PBEsol on r2SCAN geometries predicts that the coherent twin boundary on (111) in SiC (F-43m) (a rotation twin, under 2% compressive biaxial strain in the plane) has a potential energy offset for electrons across the fault, cation-face side minus anion-face side of 0.103 eV.
PBEsol on r2SCAN geometries gives the intrinsic stacking fault (ISF) on (111) in boron monoarsenide (F4̄3m) a potential energy offset for electrons across the fault, cation-face side minus anion-face side of -0.061 eV.